Calculated properties

r2SCAN ΔSCF gives H in an interstitial position adjacent to H in an interstitial position in ordered Hf0.5Zr0.5O2 (Pc, monoclinic) (polar orthorhombic phase, Hf and Zr in alternate (001) planes, charge -2, atom: Hf with 1 H at 2.02 Å and 7 O at 2.06 to 2.26 Å, 2.0 Å from the defect) (remark: such values missed their lab check, which had only other elements; the frozen core may make Hf's shifts 10 to 20% too large) a core-level Hf 4f binding-energy shift (relative to the perfect crystal) of -0.58 eV, an initial-state part of the Hf 4f shift (relative to the perfect crystal) of -0.47 eV and a final-state (screening) part of the Hf 4f shift (relative to the perfect crystal) of -0.11 eV.

r2SCAN ΔSCF gives the Hf vacancy adjacent to F replacing O in baddeleyite-type hafnium(IV) oxide (charge -3, on the O site with 3 Hf at 2.04 to 2.14 Å, atom: Hf with 6 O at 2.05 to 2.23 Å and 1 F at 2.16 Å, 2.2 Å from the defect) (remark: such values missed their lab check, which had only other elements; the frozen core may make Hf's shifts 10 to 20% too large) a core-level Hf 4f binding-energy shift (relative to the perfect crystal) of -0.38 eV, an initial-state part of the Hf 4f shift (relative to the perfect crystal) of -0.40 eV and a final-state (screening) part of the Hf 4f shift (relative to the perfect crystal) of 0.02 eV.

PBEsol ΔSCF on r2SCAN geometries gives a Hf atom (bonded to 4 O at 1.94 to 2.08 Å and 1 F at 2.06 Å; bonded to the added F; 3.4 Å into the monoclinic HfO2(010) from the electrode's outer plane) at interstitial F (2.0 Å into the monoclinic HfO2(010) from the electrode's outer plane) in a stack of MIM structure with a monoclinic HfO2(010) dielectric and TiN(001) electrodes (remark: atoms' shifts narrowly missed their lab check; one small model of the interface; the stack has a lower, rebuilt form; includes a wider rearrangement of the stack; atoms move off their sites; without the defect, a final state screened by an electron from the metal, up to 1 eV under the poorly screened one; a final state screened by an electron from the metal, up to 1 eV under the poorly screened one; the frozen core made Hf's shifts 21% too large in test molecules) a core-level Hf 4f binding-energy shift (relative to the same atom without the defect) of 1.05 eV, an initial-state part of the Hf 4f shift (relative to the same atom without the defect) of 0.82 eV and a final-state (screening) part of the Hf 4f shift (relative to the same atom without the defect) of 0.23 eV.

HSE06 ΔSCF predicts that a Hf atom (bonded to 6 O at 1.92 to 2.20 Å; 5.3 Å from the defect's centre; 1.2 Å into the monoclinic HfO2 from the interface) at interstitial H (charge +1; 1.5 Å into the amorphous SiO2 from the interface) in a stack of monoclinic HfO2(001) film on an amorphous SiO2 substrate (remark: atoms' shifts narrowly missed their lab check; one small model of the interface; the frozen core made Hf's shifts 21% too large in test molecules) has a core-level Hf 4f binding-energy shift (relative to the same atom without the defect) of 0.24 eV.

r2SCAN ΔSCF on HSE06 geometries predicts that a Hf atom (bonded to 6 O at 1.99 to 2.63 Å; 2.1 Å from the defect's centre; 2.8 Å into the amorphous HfO2 from the interface) at an O vacancy (charge 0; 1.7 Å into the amorphous HfO2 from the interface) in a stack of amorphous HfO2 on an amorphous Al2O3 substrate (remark: atoms' shifts narrowly missed their lab check; one small model of the interface; the frozen core made Hf's shifts 21% too large in test molecules) has a core-level Hf 4f binding-energy shift (relative to the mean line inside the amorphous HfO2 without the defect) of 0.00 eV.

PBEsol ΔSCF on HSE06 geometries predicts that a Hf atom (bonded to 6 O at 1.93 to 2.31 Å; 2.0 Å from the defect's centre; 1.4 Å into the orthorhombic Hf0.5Zr0.5O2 from the interface) at an O vacancy (charge 0; 1.8 Å into the orthorhombic Hf0.5Zr0.5O2 from the interface) in a stack of Hf0.5Zr0.5O2 (orthorhombic, (100) orientation) on SiO2 (amorphous) (remark: atoms' shifts narrowly missed their lab check; one small model of the interface; the alloy is an ordered stand-in; the frozen core made Hf's shifts 21% too large in test molecules) has a core-level Hf 4f binding-energy shift (relative to the mean line inside the orthorhombic Hf0.5Zr0.5O2 without the defect) of -0.53 eV, an initial-state part of the Hf 4f shift (relative to the mean line inside the orthorhombic Hf0.5Zr0.5O2 without the defect) of -0.18 eV and a final-state (screening) part of the Hf 4f shift (relative to the mean line inside the orthorhombic Hf0.5Zr0.5O2 without the defect) of -0.35 eV.